Calculated properties

When W/Cu(111) (single adatom, B step, triangular microfacet) is calculated with RPBE (remark: the same calculation in r2SCAN+rVV10 missed its lab check on metal adatoms; the adatom is metastable, as it's lower once it enters or rearranges the surface; functionals disagree on its spin), the adsorption energy at the step's foot, from the free atom (negative if bound) is -3.644 eV.
We ran r²SCAN+rVV10 on an isolated Rh adatom at the A step of stepped Pt(111) (square microfacet) (remark: this method missed its lab check on metal adatoms; functionals disagree on its spin; the slab's magnetism may be an artefact) and found that its adsorption energy at the step's foot, from the free atom (negative if bound) is -5.209 eV.
We ran RPBE on a Mg monomer at a close-packed step on Au(100) (remark: the same calculation in r2SCAN+rVV10 missed its lab check on metal adatoms) and found that its adsorption energy at the step's foot, from the free atom (negative if bound) is -2.295 eV.
When a single Ru adatom at a B step (with a triangular microfacet) of Re(0001) is calculated with PBEsol (remark: the same calculation in r2SCAN+rVV10 missed its lab check on metal adatoms), the adsorption energy at the step's foot, from the free atom (negative if bound) is -7.439 eV.